A F–Mn defect pair (FN–MnGa) in wurtzite GaN (charge +2, Cs symmetry) was studied in PBEsol at r2SCAN's lattice, where its ⟨d(F–Ga)⟩ over 3 Ga neighbors of the defect F equals 2.165 angstrom.